r²SCAN gives As at the Σ3 symmetric tilt boundary with (111) boundary plane and [1-10] tilt axis in fcc Cu (site of lowest segregation energy, one solute atom per 0.66 nm²) a distance between the arsenic solute and its closest copper neighbor of 2.56 Å, a Bader charge on the As solute atom of -0.38 e and a Voronoi cell volume of the As solute of 11.9 Å^3.